Simulation summary

At the r²SCAN+rVV10 with HSE06 band edges level, F-43m CdS(110) on Pm-3m KMgF3(100) shows a valence band offset of the film with respect to the substrate of 3.41 eV and a conduction band offset of the film with respect to the substrate of -4.28 eV. At the r²SCAN+rVV10 with dielectric-dependent hybrid r²SCAN band edges level, P63mc InN(10-10) on P63mc AlN(10-10) (remark: this method missed its lab check) shows a valence band offset of the film with respect to the substrate of 1.67 eV and a conduction band offset of the film with respect to the substrate of -4.25 eV. When the interface of InN with AlN is measured, the conduction band offset is 2.4 eV (in size, (000-1) face, InN on AlN(000-1), photoemission). When the interface of InN with AlN (wurtzite) is measured, the valence band offset is 1.32 eV (in size, film, AlN grown on InN, strained). At the r²SCAN+rVV10 with HSE06 band edges level, WS₂ (0001) on top of PrOI (001) (remark: 4f levels left out) shows a valence band offset of the film with respect to the substrate of 1.48 eV and a conduction band offset of the film with respect to the substrate of -1.34 eV. At the r²SCAN+rVV10 with HSE06 band edges level, Pnma SrCO3(101) on P21/c La2SiO5(100) shows a valence band offset of the film with respect to the substrate of -0.56 eV and a conduction band offset of the film with respect to the substrate of -0.40 eV. According to HSE06 hybrid DFT, cubic GaN (100) on top of SiC (100) [F4̄3m], lattice match 2 has a valence band offset of the film with respect to the substrate of -0.37 eV. Experimentally, the interface of GaN with SiC has a valence band offset of 0.48 eV (in size, (0001) face, type II, capacitance-voltage). At the r²SCAN+rVV10 with HSE06 band edges level, Bi₂O₂Te (103) on top of NaBr (100) shows a valence band offset of the film with respect to the substrate of 2.20 eV. According to r²SCAN+rVV10 with dielectric-dependent hybrid r²SCAN band edges, I-42d CdSiAs2(110) on I-42d MgGeAs2(110) (remark: not checked against measurements) has a valence band offset of the film with respect to the substrate of 0.16 eV and a conduction band offset of the film with respect to the substrate of 0.02 eV. According to r²SCAN+rVV10 with HSE06 band edges, Si₂N₂O (100) on top of LaFeO₃ (110) has a valence band offset of the film with respect to the substrate of -0.77 eV and a conduction band offset of the film with respect to the substrate of 2.23 eV. According to r²SCAN+rVV10 with HSE06 band edges, CdZnTe₂ (100) [zincblende (110)] on top of PbTi₃O₇ (100) has a valence band offset of the film with respect to the substrate of 1.27 eV and a conduction band offset of the film with respect to the substrate of -0.49 eV. According to r²SCAN+rVV10 with HSE06 band edges, Ca₃AsN (100) on top of MgGeP₂ (110) has a valence band offset of the film with respect to the substrate of 0.59 eV and a conduction band offset of the film with respect to the substrate of 0.14 eV. At the r²SCAN+rVV10 level, Ga₂AsP (112) [zincblende (110)] on top of Si₃Ge (112) [diamond structure (110)] (remark: not checked against measurements) shows a valence band offset of the film with respect to the substrate of -0.31 eV and a conduction band offset of the film with respect to the substrate of 0.63 eV. According to r²SCAN+rVV10 with HSE06 band edges, AlP (110) on top of GdGaO₃ (001) (remark: 4f levels left out) has a valence band offset of the film with respect to the substrate of 2.46 eV and a conduction band offset of the film with respect to the substrate of -1.10 eV. According to r²SCAN+rVV10 with HSE06 band edges, SiO₂ (100) [P4₁2₁2] on top of In₄Se₃ (010) has a valence band offset of the film with respect to the substrate of -3.53 eV and a conduction band offset of the film with respect to the substrate of 3.40 eV. According to r²SCAN+rVV10 with HSE06 band edges, SiSe₂ (100) on top of CaNb₂O₄ (010) has a valence band offset of the film with respect to the substrate of -2.25 eV and a conduction band offset of the film with respect to the substrate of -1.69 eV. At the r²SCAN+rVV10 with dielectric-dependent hybrid r²SCAN band edges level, CuAlTe₂ (001) on top of InGaAs₂ (001) [zincblende (100)], lattice match 4 (remark: not checked against measurements) shows a valence band offset of the film with respect to the substrate of 0.21 eV and a conduction band offset of the film with respect to the substrate of 1.85 eV. At the r²SCAN+rVV10 with HSE06 band edges level, Im-3 IrAs3(110) on P212121 BaGeO3(001) shows a valence band offset of the film with respect to the substrate of 3.83 eV and a conduction band offset of the film with respect to the substrate of -0.95 eV.